Formula; System; Theory; Remark; Trap energy ET − EV for the +1/0 transition, with respect to the In0.5Ga0.5As valence band [eV]; Trap energy ET − EV for the +1/-1 transition, with respect to the In0.5Ga0.5As valence band [eV]; Trap energy ET − EV for the 0/-1 transition, with respect to the In0.5Ga0.5As valence band [eV]; Trap energy ET − EV for the -1/-2 transition, with respect to the In0.5Ga0.5As valence band [eV]
near-interface As vacancy at Al2O3 on cation-terminated In0.5Ga0.5As(001); 7.9 Å into the In0.5Ga0.5As from interface 1, the upper cation-terminated (001) face of In0.5Ga0.5As against Al2O3; HSE06; "one site in one model; one charge is only metastable; this method missed its lab check"; 0.76; 0.72; 0.68; 1.15